According to harmonic transition-state theory on r²SCAN+rVV10//rev-vdW-DF2, the step in which adsorbed CH2CNC and adsorbed O react to give adsorbed CHCNC and adsorbed OH on Ru(10-15) (remark: the same calculation in rev-vdW-DF2 missed its lab check on barriers) has a log10 k_fwd (s⁻¹ per site, unit coverages) at 200 °C of -8.0, a log10 k_fwd (s⁻¹ per site, unit coverages) at 300 °C of -4.3, a log10 k_fwd (s⁻¹ per site, unit coverages) at 400 °C of -1.7 and a log10(k_rev/s⁻¹) at 300 °C, per site at unit coverages of -2.2.